Simulation summary

rock-salt MgO with 1 Nb for Mg and 3 Li for Mg in 16 formula units, lowest arrangement found, stress-free, space group Fmm2, pseudocubic axes a ≤ b ≤ c, single domain at 0 K and fixed strain by LDA (remark: not checked against measurements; r2SCAN+rVV10 misses the rise in permittivity seen in real (Be,Mg)O films) -> effective dielectric constant along the c axis over a ±1 MV/cm field range 13.2, change in c-axis polarization from 0 to 1 MV/cm 1.08 μC/cm2, energy storage density at 1 MV/cm along c 0.54 J/cm³
KTaO3 crystallized in a perovskite lattice, film with -2% biaxial strain in the (111) plane, R-3m symmetry, pseudocubic frame with a ≤ b ≤ c, single-domain state at constant strain and 0 K by r2SCAN+rVV10 with PBEsol's Born charges and ε∞ (remark: this method missed its lab check; the soft mode is very sensitive to the pseudopotentials) -> out-of-plane dielectric constant between fields of ±1 MV/cm 124, P_ind normal to the film (E = 1 MV/cm) 10.86 μC/cm2, dielectric energy storage density under a field of 1 MV/cm perpendicular to the film 5.10 J/cm³
rutile TiO2 with 3 V for Ti and 1 Li for Ti in 16 formula units, lowest arrangement found, stress-free, space group P1, the ideal rutile cell's axes a ≤ b, single domain at 0 K and fixed strain by GGA-PBEsol (remark: the same calculation in r2SCAN+rVV10 missed its lab check; functionals disagree on whether it's polar; the field probably drives it into or near another form; the cell is polar, so this may be a frozen ferroelectric's response; undoped rutile TiO2 comes out much too soft) -> effective dielectric constant along the c axis over a ±1 MV/cm field range 230, polarization change ΔP from 0 to 1 MV/cm along the stiffer of the ±c directions 12.79 μC/cm2, U_stored (1 MV/cm, E ∥ c, stiffer polarity) 5.60 J/cm³, dielectric polarization induced by a c-axis bias of 1 MV/cm of the softer polarity 27.71 μC/cm2, stored energy density at 1 MV/cm along c (softer field polarity) 15.17 J/cm³
perovskite SrHfO3 with 2 In for Hf and 1 O vacancy in 8 formula units, lowest arrangement found, stress-free, space group Pm, pseudocubic axes a ≤ b ≤ c, single domain at 0 K and fixed strain by r2SCAN+rVV10 with PBEsol's Born charges and ε∞ (remark: not checked against measurements) -> dielectric constant along a between fields of ±1 MV/cm 25.2, P_ind along a at 1 MV/cm 2.14 μC/cm2, volumetric energy density on charging to 1 MV cm⁻¹ along a 1.06 J/cm³
rutile TiO2 with 1 La for Ti and 1 Sb for Ti in 16 formula units, lowest arrangement found, stress-free, space group P1, the ideal rutile cell's axes a ≤ b, single domain at 0 K and fixed strain by LDA (remark: the same calculation in r2SCAN+rVV10 missed its lab check; the rutile cell is partly reconstructed; the rutile cell can't hold a distortion that may lower it; seems to include a switch that may be irreversible; the cell is polar, so this may be a frozen ferroelectric's response; undoped rutile TiO2 comes out much too soft) -> effective dielectric constant along the c axis over a ±1 MV/cm field range 210, polarization change ΔP from 0 to 1 MV/cm along the stiffer of the ±c directions 13.42 μC/cm2, U_stored (1 MV/cm, E ∥ c, stiffer polarity) 5.57 J/cm³, dielectric polarization induced by a c-axis bias of 1 MV/cm of the softer polarity 23.54 μC/cm2, stored energy density at 1 MV/cm along c (softer field polarity) 5.69 J/cm³
BaTiO3 (perovskite, 8 f.u. cell, 4 Bi in place of Ba, 4 Sc in place of Ti), one quasi-random supercell, σ = 0, SG Cc, pseudocubic setting a ≤ b ≤ c, one domain, 0 K, clamped (constant strain) by GGA-PBEsol (remark: the same calculation in r2SCAN+rVV10 missed its lab check; the cell is polar, so this may be a frozen ferroelectric's response) -> εr along b between E = −1 and +1 MV/cm 50.5, field-induced polarization at 1 MV/cm along the b axis, for the stiffer field polarity 4.14 μC/cm2, Wst (1 MV/cm, E ∥ b, stiffer sense) 2.04 J/cm³, induced polarization along b at 1 MV/cm for the field polarity with the larger response 4.62 μC/cm2, energy storage density at 1 MV/cm along b, in the softer direction 2.35 J/cm³
a (001) superlattice of anatase TiO2 and ZrO2, 5 and 1 cation planes in turn, stress-free, space group C2, the ideal anatase cell's axes a ≤ b, single domain at 0 K and fixed strain by r2SCAN+rVV10 with PBEsol's Born charges and ε∞ (remark: this method missed its lab check; functionals disagree on whether it's polar; the cell is polar, so this may be a frozen ferroelectric's response) -> dielectric constant κ normal to the layers, averaged over the field range ±1 MV/cm 25.2, out-of-plane ΔP at E = 1 MV/cm 2.14 μC/cm2, stored energy density U at 1 MV/cm along the stacking direction 1.08 J/cm³
RP-phase Sr4Hf3O10, coherent (001) film at +2% biaxial strain, one P21/c domain, ideal R-P cell axes chosen so that a ≤ b, 0 K, strain held constant by r2SCAN+rVV10 with PBEsol's Born charges and ε∞ (remark: not checked against measurements; the Ruddlesden-Popper cell can't hold tilts that may lower it) -> out-of-plane dielectric constant between fields of ±1 MV/cm 17.9, P_ind normal to the film (E = 1 MV/cm) 1.50 μC/cm2, dielectric energy storage density under a field of 1 MV/cm perpendicular to the film 0.75 J/cm³